We ran DFT (PBEsol) on orthorhombic BaSr2MgTe4 in No. 65 and found that its minimum optical phonon frequency ω_min at the Γ point (imaginary modes negative) is 44.58 cm⁻¹, its direction-averaged optical dielectric constant is 6.996 and its n_avg (long-wavelength limit, mean over directions) is 2.645.
We ran SevenNet-l3i5 (machine-learned potential) on tetragonal ZrNiCuSi2 in No. 119 (+2.4% uniaxial strain parallel to [100]) and found that its minimum optical phonon frequency ω_min at the Γ point (imaginary modes negative) is 133.9 cm⁻¹.